Computed values

orthorhombic Ag$_2$Tl$_2$GeTe$_4$ (space group Fmm2) by r2SCAN+rVV10 -> density of states effective mass for electrons 0.32 m₀, electron effective density of states (Nc) at room temperature 4.6e+18 cm^-3, gap to the next-higher conduction band 1.19 eV, m$_h$ 0.35 m₀, m$_h$* (DOS) 0.69 m₀, effective density of states at the valence band edge at room temperature 1.4e+19 cm^-3
monoclinic NpTl$_2$GeS$_4$ (space group P2/m) by r2SCAN+rVV10 -> density of states effective mass for electrons 6.5 m₀, electron effective density of states (Nc) at room temperature 4.2e+20 cm^-3, spacing of the two lowest conduction bands in the spin channel of the CBM 0.03 eV, m$_h$ 0.52 m₀, m$_h$* (DOS) 0.57 m₀, effective density of states at the valence band edge at room temperature 1.1e+19 cm^-3
chalcopyrite CGSe by r2SCAN -> density of states effective mass for electrons 0.084 m₀, electron effective density of states (Nc) at room temperature 6.1e+17 cm^-3, gap to the next-higher conduction band 1.49 eV, m$_h$ 0.63 m₀, m$_h$* (DOS) 0.74 m₀, effective density of states at the valence band edge at room temperature 1.6e+19 cm^-3 [measured: hole mass 1.2 m_e]
C5H4N4O (space group C2/c) by r2SCAN+rVV10 -> density of states effective mass for electrons 3.0 m₀, electron effective density of states (Nc) at room temperature 1.3e+20 cm^-3, gap to the next-higher conduction band 0.01 eV, m$_h$ 7.2 m₀, m$_h$* (DOS) 6.7 m₀, effective density of states at the valence band edge at room temperature 4.3e+20 cm^-3
monoclinic arsenenic acid (space group P2$_1$/c) by r2SCAN+rVV10 -> density of states effective mass for electrons 0.53 m₀, electron effective density of states (Nc) at room temperature 9.8e+18 cm^-3, gap to the next-higher conduction band 1.33 eV, m$_h$ 7.4 m₀, m$_h$* (DOS) 11 m₀, effective density of states at the valence band edge at room temperature 9.6e+20 cm^-3
Sr2VWO6 (space group Fm-3m) by r2SCAN+U -> density of states effective mass for electrons 1.9 m₀, electron effective density of states (Nc) at room temperature 6.6e+19 cm^-3, spacing of the two lowest conduction bands in the spin channel of the CBM 0.50 eV, m$_h$ 2.4 m₀, m$_h$* (DOS) 4.3 m₀, effective density of states at the valence band edge at room temperature 2.2e+20 cm^-3
monoclinic AuNaS$_3$ (space group C2/c) by r2SCAN -> density of states effective mass for electrons 1.3 m₀, electron effective density of states (Nc) at room temperature 3.7e+19 cm^-3, gap to the next-higher conduction band 0.97 eV, m$_h$ 1.3 m₀, m$_h$* (DOS) 1.7 m₀, effective density of states at the valence band edge at room temperature 5.4e+19 cm^-3
orthorhombic NaZnMoO$_5$H (space group Pnma) by r2SCAN -> density of states effective mass for electrons 3.8 m₀, electron effective density of states (Nc) at room temperature 1.9e+20 cm^-3, gap to the next-higher conduction band 0.00 eV, m$_h$ 2.9 m₀, m$_h$* (DOS) 8.3 m₀, effective density of states at the valence band edge at room temperature 6e+20 cm^-3
CaY2Se4 (space group P2/m) by r2SCAN+rVV10 -> density of states effective mass for electrons 0.63 m₀, electron effective density of states (Nc) at room temperature 1.3e+19 cm^-3, gap to the next-higher conduction band 1.43 eV, m$_h$ 0.99 m₀, m$_h$* (DOS) 1.1 m₀, effective density of states at the valence band edge at room temperature 3.1e+19 cm^-3
trigonal GeIBr (space group P3m1) by r2SCAN+rVV10 -> density of states effective mass for electrons 0.45 m₀, electron effective density of states (Nc) at room temperature 7.6e+18 cm^-3, gap to the next-higher conduction band 0.67 eV, m$_h$ 1.3 m₀, m$_h$* (DOS) 6.5 m₀, effective density of states at the valence band edge at room temperature 4.1e+20 cm^-3
Y(CH3ON)2(HCO2)3 (space group C2) by r2SCAN -> density of states effective mass for electrons 11 m₀, electron effective density of states (Nc) at room temperature 8.7e+20 cm^-3, gap to the next-higher conduction band 0.05 eV, m$_h$ 5.1 m₀, m$_h$* (DOS) 5.2 m₀, effective density of states at the valence band edge at room temperature 3e+20 cm^-3
trigonal MnZn$_4$Se$_5$ (space group P3m1) by r2SCAN -> density of states effective mass for electrons 0.17 m₀, electron effective density of states (Nc) at room temperature 1.7e+18 cm^-3, spacing of the two lowest conduction bands in the spin channel of the CBM 0.20 eV, m$_h$ 1.1 m₀, m$_h$* (DOS) 1.6 m₀, effective density of states at the valence band edge at room temperature 5.2e+19 cm^-3
triclinic La$_2$SiO$_7$C (space group P-1) by r2SCAN -> density of states effective mass for electrons 12 m₀, electron effective density of states (Nc) at room temperature 1.1e+21 cm^-3, gap to the next-higher conduction band 0.02 eV, m$_h$ 2.8 m₀, m$_h$* (DOS) 3.1 m₀, effective density of states at the valence band edge at room temperature 1.4e+20 cm^-3
hexagonal Pb$_2$BO$_3$F (space group P6$_3$/m) by r2SCAN -> density of states effective mass for electrons 1.5 m₀, electron effective density of states (Nc) at room temperature 4.4e+19 cm^-3, gap to the next-higher conduction band 0.23 eV, m$_h$ 3.0 m₀, m$_h$* (DOS) 11 m₀, effective density of states at the valence band edge at room temperature 8.9e+20 cm^-3
Na6AlF12 (space group R-3) by r2SCAN -> density of states effective mass for electrons 2.2 m₀, electron effective density of states (Nc) at room temperature 8.2e+19 cm^-3, spacing of the two lowest conduction bands in the spin channel of the CBM 0.36 eV, m$_h$* (DOS) 21 m₀, effective density of states at the valence band edge at room temperature 2.5e+21 cm^-3, energy separation to the next valence band of the same spin 0.01 eV
tetragonal Cd$_4$CaF$_{10}$ (space group I4/mmm) by r2SCAN -> density of states effective mass for electrons 0.50 m₀, electron effective density of states (Nc) at room temperature 8.9e+18 cm^-3, gap to the next-higher conduction band 0.95 eV, m$_h$ 3.5 m₀, m$_h$* (DOS) 5.1 m₀, effective density of states at the valence band edge at room temperature 2.9e+20 cm^-3
monoclinic InY$_2$Na$_3$O$_6$ (space group C2/m) by r2SCAN -> density of states effective mass for electrons 0.43 m₀, electron effective density of states (Nc) at room temperature 7.2e+18 cm^-3, gap to the next-higher conduction band 2.61 eV, m$_h$ 4.5 m₀, m$_h$* (DOS) 5.2 m₀, effective density of states at the valence band edge at room temperature 3e+20 cm^-3
NaAcSe2 (space group I41/amd) by r2SCAN+rVV10 -> density of states effective mass for electrons 1.4 m₀, electron effective density of states (Nc) at room temperature 4e+19 cm^-3, gap to the next-higher conduction band 0.00 eV, m$_h$ 1.3 m₀, m$_h$* (DOS) 3.9 m₀, effective density of states at the valence band edge at room temperature 1.9e+20 cm^-3
cubic PuBiRb$_2$O$_6$ (space group Fm-3m) by r2SCAN -> density of states effective mass for electrons 16 m₀, electron effective density of states (Nc) at room temperature 1.6e+21 cm^-3, spacing of the two lowest conduction bands in the spin channel of the CBM 0.00 eV, m$_h$ 1.7 m₀, m$_h$* (DOS) 1.5 m₀, effective density of states at the valence band edge at room temperature 4.7e+19 cm^-3
monoclinic UK$_3$Cl$_7$ (space group Cm) by r2SCAN+U -> density of states effective mass for electrons 17 m₀, electron effective density of states (Nc) at room temperature 1.8e+21 cm^-3, spacing of the two lowest conduction bands in the spin channel of the CBM 0.18 eV, separation between the spin-up and spin-down conduction band minima 1.04 eV, m$_h$ 36 m₀, m$_h$* (DOS) 11 m₀
trigonal BiGaRbH (space group P3m1) by r2SCAN+rVV10 -> density of states effective mass for electrons 0.037 m₀, electron effective density of states (Nc) at room temperature 1.8e+17 cm^-3, gap to the next-higher conduction band 3.07 eV, m$_h$ 0.36 m₀, m$_h$* (DOS) 1.0 m₀, effective density of states at the valence band edge at room temperature 2.6e+19 cm^-3
orthorhombic NiLuRbO$_3$ (space group Cmcm) by r2SCAN+U -> density of states effective mass for electrons 7.5 m₀, electron effective density of states (Nc) at room temperature 5.2e+20 cm^-3, spacing of the two lowest conduction bands in the spin channel of the CBM 0.00 eV, m$_h$ 3.1 m₀, m$_h$* (DOS) 3.4 m₀, effective density of states at the valence band edge at room temperature 1.6e+20 cm^-3
C12H9AgN4O3 (space group P-1) by r2SCAN+rVV10 -> density of states effective mass for electrons 10 m₀, electron effective density of states (Nc) at room temperature 8.2e+20 cm^-3, gap to the next-higher conduction band 0.00 eV, m$_h$ 4.1 m₀, m$_h$* (DOS) 3.4 m₀, effective density of states at the valence band edge at room temperature 1.5e+20 cm^-3
rhombohedral Al$_3$NaFr$_2$F$_{12}$ (space group R-3m) by r2SCAN -> density of states effective mass for electrons 0.45 m₀, electron effective density of states (Nc) at room temperature 7.6e+18 cm^-3, gap to the next-higher conduction band 2.30 eV, m$_h$ 19 m₀, m$_h$* (DOS) 28 m₀, effective density of states at the valence band edge at room temperature 3.6e+21 cm^-3